{"formula": "Cu5Co7", "sg": "P3m1", "xc": "PET-OMat-S (machine-learned potential)", "bulk modulus [GPa]": 164}
{"formula": "InSb3S2Te4", "sg": "Pm", "case": "+2% biaxial strain in (001), no Poisson relaxation", "xc": "rev-vdW-DF2", "remark": "doubtful: the gap is so narrow that the bands may be inverted", "hole mass (harmonic mean over directions) [m_e]": 0.216}